{"compound": "bare Ru(0001) surface", "system": "Cl atom (bonded to 3 Ru of the surface) of reacted SiCl4 (split into Cl3Si (on Ru) and Cl (on Ru)), areal coverage of 0.99 per square nanometer", "method": "r2SCAN+rVV10", "remark": "other products may be lower", "minimum Cl–Ru bond distance to the substrate [Å]": 2.45, "distance from Cl to the farthest surface Ru atom bonded to it [Å]": 2.50, "z coordinate relative to the highest non-hydrogen atom of the slab without adsorbate [Å]": 1.9}